Calculated properties

orthorhombic ZnAg2GeS2Se2 in Fmm2 by hybrid DFT (HSE06) -> calculated minimum direct energy gap 1.063 eV
tetragonal Al2CaTe4 in I422, (110) in-plane biaxial strain of +1% by DFT (r2SCAN) -> calculated minimum direct energy gap 1.836 eV
Mg2AgF5 in Cmcm, -1% biaxial strain in the (001) plane by DFT (PBEsol) -> calculated minimum direct energy gap 2.081 eV
C5H5NTe3 in P-1 by HSE06+D3(BJ) -> calculated minimum direct energy gap 0.788 eV